First-principles data

When nickel interstitial in amorphous La2Hf2O7 (charge -1, Fermi level at the gap centre, ⟨lowest-energy site⟩ averaged over the simulation cells) is calculated with DD-PBE0 on r2SCAN geometries (remark: not checked against measurements; a learned potential made the glass; charge or spin leaves the guest in some cells), the solution energy (atomic Ni reference) is -0.21 eV.
We ran rev-vdW-DF2//r2SCAN+rVV10 on the etch step F2(g) → F (on a further Si and a further Si) + F (on the site's neighbour Si), with the surface's Si-Si parted (the first reaction of F2 near the Si-Si back bond of (*Si)2(*SiH)SiH; biaxially strained by -2%) on (2×1)-reconstructed Si(100) surface with each dimer atom capped by a single H (1.14 nm² surface cell) (remark: not checked against measurements) and found that its reaction energy from separated reactants to product is -5.26 eV.
When a regular O atom near the interface of SiO2 on Si0.5Ge0.5(001) strained to Si (0.5 Å into the amorphous SiO2 from interface 1, total charge +1, reaction: H in a bond of the channel → H on the interface's O) is calculated with HISS + transition-state theory with a kT/h prefactor (remark: one path at one site in one model; not checked against measurements), the log10(k_rev/s⁻¹) with zero-point energy correction at 125 °C is -3.4 and the log10(k_rev/s⁻¹) with zero-point energy correction at 400 °C is 3.5.
We ran RPBE on rescaled rev-vdW-DF2 geometries on Sc_Ni in the outermost plane of δ-Ni2Si(100) (Ni termination) (indices refer to a cell with b < a < c) (remark: the same calculation in rev-vdW-DF2 missed its lab check on pure metals) and found that its segregation energy relative to the equivalent site 4.4 Å below the surface (negative if this site is favored) is -0.97 eV.
We ran rev-vdW-DF2 on the band of the C-H stretch of CH3 bonded to N (the 2nd highest in wavenumber of 3 such; 2 modes per cell) at the reacting site after the step SiMe3(NMe2) → SiMe3* + NMe2* on bare MgO(100) (1.4 nm² cell) (remark: not checked against measurements; the product may have lower forms) and found that its infrared intensity per cell for polarization perpendicular to the surface is 160 km/mol.
We ran r2SCAN+rVV10 on the reaction Al(CH3)3(g) → Al(CH3)2* + CH3* (dissociative adsorption; Al(CH3)2 goes to the N rest atom and CH3 to the Al adatom) at an adatom and the nearest rest atom (bare Al and bare N) on clean AlN(000-1)-2×2 with Al adatoms (1.00 nm² cell) (remark: this method missed its lab check on barriers; other bonds change too) and found that its Ea,rev is 2.02 eV.
We ran HSE06-D3(BJ)//r2SCAN+rVV10 on the ligand transfer F* + BCl3 → Cl* + BFCl2, which hands Cl to a top Ga atom (originally bonded to 3 F and 2 O) on fluorinated β-phase Ga2O3(010) with 11.6 F per square nanometre (1.37 nm² surface cell) (remark: not checked against measurements; the surface is metastable, as it has a lower form) and found that its adsorption energy of the unreacted molecule (negative = exothermic) is -1.49 eV.
When the gas-phase dissociative ionization e⁻ + TeMe(NHtBu) → TeMe + NHtBu⁺ (rearranged) + 2 e⁻ is calculated with CCSD(T)//ωB97X-D3(BJ) (remark: not checked against measurements), the 0 K thermochemical threshold energy is 7.10 eV.
When the band of the antisymmetric deformation of CH3 bonded to O (2 modes per cell) at the reacting site before the step OMe* + H* → MeOH (earlier: MeOH dissociates at a bond to H) on clean Rh(111) (cell area 1.0 nm²) is calculated with r2SCAN+rVV10 (remark: such values missed their lab check in r2SCAN+rVV10), the intensity-weighted mean harmonic frequency is 1463 1/cm and the harmonic frequency with H replaced by D is 1057 1/cm.
When an O vacancy near the interface of HfO2 on Si(001) (6.5 Å into the amorphous HfO2 from interface 1, the upper (001) face of Si against HfO2) is calculated with r2SCAN meta-GGA (remark: one site in one model; a lower structure may be missing; the same calculation in HSE06 missed its lab check), the thermodynamic charge-state transition energy (+2/+1) from the top of the silicon valence band is 0.60 eV.
We ran PBEsol ΔSCF on r2SCAN+rVV10 geometries on a C atom (in C3H9Si; bonded to 3 H and Si; one of 3 alike) of reacted SiHMe3 (split into C3H9Si (on Pt) and H (on Pt)) on clean Pt(111) (surface coverage 0.94 nm⁻²) (remark: not checked against measurements; other products may be lower) and found that its core-level C 1s binding-energy shift (relative to C bonded to 3 H and Si in gaseous SiHMe3, after adding the adsorbate-free surface's work function) is -1.16 eV.
When an O vacancy occupied by a single H atom in amorphous In-W-Zn-O (In:W:Zn = 3:1:2) (average over sites) is calculated with HSE06 hybrid DFT (remark: a learned potential made the glass; not checked against measurements; leaves out levels buried in the valence band, so may be too shallow), the occupied Kohn–Sham defect level relative to the CBM, q = -1 is -1.55 eV.
When the reaction GeH3SiH3(g) + H* → GeH3* + SiH4(g) (exchange with a surface group; the two bonds swap partners) at a surface Sn atom next to Ge on Ge(001)-(2×1)-H surface (2.56 nm² surface cell) is calculated with transition-state theory on ωB97M-V//r2SCAN+rVV10 with a CCSD(T) cluster correction (remark: not checked against measurements), the decadic logarithm of the rate per available site in 1/s, from the gas phase over the barrier, at 1 Torr and 300 °C is -12.7, the decadic logarithm of the rate per available site in 1/s, from the gas phase over the barrier, at 1 Torr and 400 °C is -10.5, the decadic logarithm of the rate per available site in 1/s, from the gas phase over the barrier, at 1 Torr and 500 °C is -8.8, the log k (base 10, s⁻¹) referenced to the adsorbed state, T = 300 °C is -5.1, the log k (base 10, s⁻¹) referenced to the adsorbed state, T = 400 °C is -2.5 and the log k (base 10, s⁻¹) referenced to the adsorbed state, T = 500 °C is -0.5.
When the point defect Er_Al in Al4Sb3As in P-43m, No. 215 (alloy with an ordered atomic arrangement) is calculated with r2SCAN+rVV10 with HSE06 band edges, the only stable charge state q is 0.00 e.
When O vacancy near the amorphous La2O3/amorphous SiO2 interface (in a-La2O3 2.2 Å from interface 2, at a site bound to 4 La, Fermi energy at the a-La2O3 valence-band edge, against the isolated O2 molecule) is calculated with r2SCAN meta-GGA (remark: one site in one model; not converged with the cell's size; a lower structure may be missing; not checked against measurements), the E_form(q = +2) is 0.15 eV.
We ran RPBE on r2SCAN geometries on Cr dissolved in MoN in Pnma, No. 62 (rich limits from the elemental reference phases or the onset of spontaneous vacancy formation, neglecting secondary compound phases) (remark: not checked against measurements; the perfect host can distort, which makes this less sure; this route is in doubt) and found that its equilibrium Ea for interstitial diffusion from the ground-state site, Mo-rich is 7.55 eV and its equilibrium Ea for interstitial diffusion from the ground-state site, N-rich is 7.99 eV.